Computed values

crystal  space group  system  theory  remark  result
Fe2Ge  P6_3/mmc  -  DFT (PBEsol)  -  density of states N(E) averaged over approximately EF ± 0.2 eV 0.959 states/eV per atom; spin polarisation near the Fermi level -39.69 %; maximum local spin moment 2.278 μB
diamond cubic Sn  -  +2.4% biaxial strain in the (001) plane, other dimensions held  DFT-LDA  -  density of states N(E) averaged over approximately EF ± 0.2 eV 0.091 states/eV per atom; strain energy 11.09 meV/atom; average in-plane stress (σxx + σyy)/2 (tensile > 0) 2.107 GPa
TiNbMoCu  F-43m  -  PBEsol+SOC  -  density of states N(E) averaged over approximately EF ± 0.2 eV 1.005 states/eV per atom
Fe2BaC2  I4/mmm  -3% biaxial strain in the (001) plane  DFT (PBEsol)  -  density of states N(E) averaged over approximately EF ± 0.2 eV 0.875 states/eV per atom; strain energy 26.45 meV/atom; average in-plane stress (σxx + σyy)/2 (tensile > 0) -9.986 GPa
TiHfGe4  Amm2  -  LDA (VWN)  -  density of states N(E) averaged over approximately EF ± 0.2 eV 0.338 states/eV per atom
Pt2TaS3Se3  P3m1  -0.8% uniaxial strain along [1-100]  HSE06+D3(BJ)  -  density of states N(E) averaged over approximately EF ± 0.2 eV 0.197 states/eV per atom; strain energy 0.480 meV/atom; tension-positive uniaxial stress -1.098 GPa
ScSbFe2O6  R3  -  optB86b-vdW  not the ground state  density of states N(E) averaged over approximately EF ± 0.2 eV 0.634 states/eV per atom; spin polarisation near the Fermi level -100 %; maximum local spin moment 3.594 μB
VNbFeO6  P1  -  vdW-DF-C09  -  density of states N(E) averaged over approximately EF ± 0.2 eV 0.438 states/eV per atom; spin polarisation near the Fermi level -99.96 %; maximum local spin moment 3.607 μB
NiF3  R-3c  on the lattice of PdF3  rMS-RPBEl  -  density of states N(E) averaged over approximately EF ± 0.2 eV 0.197 states/eV per atom; maximum local spin moment 1.064 μB
AuPd2Sr  R-3m  -  WC  -  density of states N(E) averaged over approximately EF ± 0.2 eV 0.406 states/eV per atom; Fermi-surface average of vF 7.266 10⁵ m/s
AgCoTi4  P4/mmm  -  DFT (PBEsol)  -  density of states N(E) averaged over approximately EF ± 0.2 eV 0.656 states/eV per atom; spin polarisation near the Fermi level -0.45 %; Hill shear modulus 62.81 GPa; polycrystalline Young's modulus (Hill) 163.9 GPa; elastic constant C11 239.1 GPa; elastic constant C12 76.52 GPa
B19 WIr  Pmma  -  MS1  -  density of states N(E) averaged over approximately EF ± 0.2 eV 0.581 states/eV per atom; Fermi-surface average of vF 6.012 10⁵ m/s
GaNi2Pd  P4/mmm  -1.6% biaxial strain in the (110) plane  revTPSS  -  density of states N(E) averaged over approximately EF ± 0.2 eV 0.749 states/eV per atom; Fermi-surface average of vF 2.876 10⁵ m/s; spin polarisation near the Fermi level -53.97 %; maximum local spin moment 0.384 μB
GaAg3  Pm-3m  -1.6% biaxial strain in the (111) plane  HSE06 hybrid DFT  -  density of states N(E) averaged over approximately EF ± 0.2 eV 0.274 states/eV per atom; Fermi-surface average of vF 12.93 10⁵ m/s; strain energy 4.913 meV/atom; average in-plane stress (σxx + σyy)/2 (tensile > 0) -2.982 GPa
Al5Ni2IrRu2  P4mm  +3% uniaxial strain along [100]  DFT-LDA  -  density of states N(E) averaged over approximately EF ± 0.2 eV 0.423 states/eV per atom; strain energy 7.360 meV/atom; tension-positive uniaxial stress 6.276 GPa
WS2  R-3m  -  rMS-RPBEl  -  density of states N(E) averaged over approximately EF ± 0.2 eV 0.362 states/eV per atom; Fermi-surface average of vF 4.669 10⁵ m/s